DFT results

We ran HSE06 ΔSCF on r2SCAN+rVV10 geometries on a C atom (in C5H8InO3; bonded to 3 H and C; one of 2 alike) of the adsorbed product of the step O-In(acac)2* + H2O → O-In(OH)(acac)* + Hacac (earlier: In(acac)3 binds at O-H and loses acac as Hacac) on InGaZnO4 (amorphous, 6.9 surface OH per nm²) (surface concentration Γ = 0.86 nm⁻²) (remark: not checked against measurements; one small patch, and a learned potential made the glass; the surface is metastable, as it has a lower form; the product may have lower forms) and found that its core-level C 1s binding-energy shift (relative to C bonded to 3 H and C in gaseous In(acac)3) is -0.67 eV. When a C atom (in C6H20HfN3O3Sn; bonded to 3 H and N; one of 6 alike) of the adsorbed product of the step Hf-O-H* + Sn(NMe2)4 → Hf-O-Sn(NMe2)3* + HNMe2 (earlier: HfCl4 binds at O-H and loses Cl as HCl, then H2O replaces the grafted group's Cl with OH, releasing HCl (three times)) on α-cristobalite SiO2(101) slab with single (Q3) silanols at a coverage of 4.9 nm⁻² (surface concentration Γ = 0.61 nm⁻²) is calculated with PBEsol ΔSCF on r2SCAN+rVV10 geometries (remark: its lab check passed, but had no case like this; the product may have lower forms), the C 1s core-level binding energy (CLBE, from the surface's pre-adsorption vacuum level, aligned to one measured peak) is 291.37 eV. When an ordered monolayer of the phosphonic acid C11H23O3P (R-PO(OH)2 → RPO3H* + H*, R = undec-10-enyl, H* on a surface anion) on clean (-111) surface of monoclinic HfO2 (2.29 molecules/nm², 1 per cell) is calculated with rev-vdW-DF2 (remark: not checked against measurements; protons moved, so the layer isn't quite the equation's product), the ΔE_rxn per molecule (vs uncoated surface + gas, negative if favourable) is -4.31 eV and the ΔE_rxn per unit area (vs uncoated surface + gas, negative if exothermic) is -9.9 eV/nm². We ran r²SCAN on a freestanding (111) thin film (t = 1.32 nm) of cubic rhodium (Fm-3m) (6-atomic-layer-thick film) (remark: magnetic here, unlike the bulk, perhaps spuriously; functionals differ widely on its moments) and found that its max. site magnetic moment is 0.36 μ_B, its algebraically smallest magnetic moment on any atom (largest moment defined as positive) is -0.12 μ_B and its sum of local magnetic moments per 6-atom cell is 0.76 μ_B. When 4H-silver is calculated with PBEsol (remark: not checked against measurements), the (ρ₀λ)_a, constant mean free path is 8.40 ×10⁻¹⁶ Ω m², the (ρ₀λ)_c, constant mean free path is 8.72 ×10⁻¹⁶ Ω m² and the direction-averaged ρ₀λ product (constant mean free path approximation) is 8.50 ×10⁻¹⁶ Ω m². We ran r²SCAN on a substitutional Re atom in c-silicon (net charge -1 e) and found that its off-center displacement of Re is 0.01 Å. We ran harmonic transition-state theory on optB88-vdW//rev-vdW-DF2 on the reaction Mo((CH3)3CN)2(N(CH3)2)* → Mo((CH3)3CN)(N(CH3)2)* + (CH3)3CN* on Si-terminated tetragonal MoSi2(112) (remark: the same calculation in rev-vdW-DF2 missed its lab check on barriers; a lower path, on which other bonds change too, may exist) and found that its log10 of the forward rate constant in s⁻¹ at 200 °C is 2.3, its log10 of the forward rate constant in s⁻¹ at 300 °C is 4.3, its log10 of the forward rate constant in s⁻¹ at 400 °C is 5.7 and its 300 °C reverse rate constant per site at unit coverages, log10(k/s⁻¹) is -4.0. When the intermediate in the aqueous oxidation of the Si-Si bond of Si(SiH3)F2-SiH3 (a cluster model of silicon) by H2SO5 (3 further explicit waters, etchant at 1 mol/L, its parts already together, multistep oxidation; at this point: adduct) is calculated with ωB97M-V/SMD//B3LYP-D4, the WBI of the Si–Si bond to the leaving group is 0.90, the partial charge on the central Si from IAO population analysis is 1.17 e, the IAO charge q(Si) of the leaving atom is 0.31 e and the Wiberg bond index (WBI) for the new Si-O bond is 0.41. When a Ge-on-N substitution in 2H-aluminum nitride (lowest-energy configuration for each charge state) is calculated with r²SCAN (remark: not checked against measurements), the lowest eigenvalue of the elastic dipole tensor in charge state 0 (positive for lattice expansion) is 20.2 eV, the second-largest principal component of the elastic dipole tensor for charge state 0 (positive if the defect expands the lattice) is 25.4 eV and the P_1 in the 0 charge state (elastic dipole principal values ordered P_1 ≥ P_2 ≥ P_3, positive for dilatation of the crystal) is 27.2 eV. When a Zn atom (neighbours O at 1.95, 1.97, 1.98 and 2.03 Å; H at 1.67 Å; nearest metal In at 3.04 Å; 1.67 Å from the defect) at interstitial H (charge 0; as H on metal; nearest metals Zn at 1.7 Å, Zn at 2.3 Å, Ga at 2.9 Å, Ga at 3.2 Å and Ga at 3.3 Å) in amorphous indium gallium zinc oxide with an atomic ratio of In:Ga:Zn = 3:2:1 is calculated with HSE06 on r2SCAN geometries (remark: a learned potential made the glass; the structure isn't a minimum in HSE06; this form is never the stable one in HSE06), the s-channel spin population in the atom's projector augmented-wave sphere is -0.004 electrons, the atomic p spin population (PAW sphere) is 0.011 electrons and the d-orbital spin population in the atom's PAW sphere is 0.103 electrons. We ran HSE06 on interstitial O in a non-crystalline In-Ga-Zn mixed oxide (In:Ga:Zn = 10:1:1 by moles of metal) (site geometry at q = 0: peroxide, O(1)–In 2.12 Å, O(1)–Ga 2.15 Å, O(2)–In 2.17, 2.18 Å) (remark: a learned potential made the glass; not checked against measurements, and a related check on crystals missed; a single hole may be bound too weakly; one site in one model; a lower form of another sort isn't counted) and found that its E_c − ε(-/0) is 0.26 eV, its E_c − ε(2-/-) is 0.99 eV, its ε(-/0) − E_v is 1.75 eV and its ε(2-/-) − E_v is 1.02 eV. When Ta(NH)I4(ads) on nitrogen-terminated ε-TaN(10-11) is calculated with r2SCAN+rVV10//rev-vdW-DF2 (remark: the same calculation in rev-vdW-DF2 missed its lab check), the energy of formation from Ta(s), HI(g), NH3(g) and H2(g) is -9.67 eV.